Computed values

tetragonal LiBa2CuO4 [P4/mmm, no. 123]; N12; average volume per atom 14.9 Å3/atom
monoclinic Ga4NPAs2 [C2, no. 5]; DFT-r2SCAN; average volume per atom 18.8 Å3/atom
SnTaVS6 [P-31c]; TM (remark: doubtful: it includes the strain energy of another functional's geometry); E_form -0.80 eV per atom
cubic Hf3Sn [Pm-3m, no. 221]; DFT-HSE06; average volume per atom 21.8 Å3/atom